First-principles data

compound  space group  system  functional  result
C3H6N8  P-1  at 0.5 GPa  DFT-LDA  directional harmonic mean hole mass ⟨1/mh*⟩⁻¹ 2.671 mₑ
Rh2O3(II)-type gallium(III) oxide  -  -  r²SCAN  ΔE relative to C2/m 69.27 meV atom⁻¹
InGaAl₄Sb₄P₂  Cm  -  HSE  average distance from the P site to its 4 nearest neighbors 2.477 angstrom
Mo₇Ni₃  C2/m  -  PBEsol+DMFT  largest paramagnetic-state d-shell local moment at long times 0.096 Bohr magnetons; max. instantaneous d moment 1.760 Bohr magnetons; quasiparticle mass enhancement factor m*/mb 1.191